{"formula": "ordered GaPSe0.75S3.25", "sg": "P1", "xc": "r2SCAN+rVV10", "electron DOS mass [m₀]": 1.97, "lightest principal electron mass [m₀]": 0.76, "electron effective mass in the heaviest direction [m₀]": 2.65, "interband spacing to the next-higher band at the electron band edge [eV]": 0.16, "hole DOS mass [m₀]": 1.40, "effective hole mass m_h* along the direction of smallest mass [m₀]": 0.98}
{"formula": "Tl2MgSe2", "sg": "P-4m2", "xc": "r2SCAN+rVV10", "avg. intralayer hole eff. mass [m₀]": 0.40}
{"formula": "Nb6SbSn", "sg": "Pm-3", "xc": "phonons alone in PBEsol, at 300 K", "300 K mean free path of conduction electrons [nm]": 1.2}
{"formula": "rhombohedral GeSe", "sg": "R3m", "xc": "r2SCAN+rVV10", "density [g/cm^3]": 5.49, "formation energy with respect to competing phases [meV per atom]": 53, "E_coh [eV per atom]": 3.57, "measured": "GeSe (Pnma): cohesive energy 642 kJ/mol (heats of formation); GeSe (orthorhombic, Pnma): density 5.56 g/cm³"}
{"formula": "LaOs", "sg": "P63/mmc", "xc": "DFT (r2SCAN)", "formation energy per atom [eV per atom]": -0.17}
{"formula": "NaPtB", "sg": "Pbam", "case": "wavelength: 633, thickness: 10", "xc": "DFT (PBEsol)", "yellowness (b*)": -17, "CIE 1976 a,b chroma": 17, "flat-surface solar absorptance [%]": 59, "luminous transmittance in daylight (10 nm film) [%]": 70, "hyperbolic bandwidth [eV]": 0.18, "633 nm reflectivity contrast between light polarizations [points]": 11}
{"formula": "N2ThZn", "sg": "Cmcm", "xc": "DFT (r2SCAN)", "mean atomic volume [Å3/atom]": 13.7}
{"formula": "LaCoBeP2", "sg": "I-4m2", "xc": "DFT (r2SCAN)", "ρ(300 K) [uOhm cm]": 45.0}
{"formula": "F10Hg3O4STa2", "sg": "Fdd2", "xc": "r2SCAN, of the electrons alone, at long wavelengths", "birefringence magnitude": 0.247, "index of refraction (n)": 1.807}
{"formula": "Na2P2Re", "sg": "Ibam", "xc": "r2SCAN+rVV10", "computed band gap [eV]": 0.00}
{"formula": "AlB6Ho2Ni2", "sg": "Cmmm", "xc": "DFT (r2SCAN)", "r2SCAN square-wire resistivity ρ (w = 8 nm, T = 300 K) [uOhm cm]": 33.6}
{"formula": "BS3Y", "sg": "R32", "xc": "r2SCAN+rVV10", "mean atomic volume [Å3/atom]": 22.2}